First-principles data

Calculations on the gas-phase dissociative electron attachment e⁻ + SnMe3(iPr) → SnMe2(iPr) + CH3⁻ with r2SCAN-D4//ωB97X-D3(BJ) (remark: not checked against measurements) yield a thermochemical threshold energy at 0 K of 2.80 eV. With PBE0-D3(BJ)//ωB97X-D3(BJ), we obtain for the electron-induced heterolytic cleavage SnHF2 → SnHF⁺ + F⁻ in the gas phase (remark: not checked against measurements) a thermochemical threshold energy at 0 K of 9.53 eV.